We ran PBE on β-cadmium diphosphide (remark: doubtful: it includes the strain energy of another functional's geometry) and found that its formation energy is -0.18 eV/atom.
We ran r2SCAN on NbSiC₂ [P3m1, no. 156] and found that its formation energy is -0.08 eV/atom.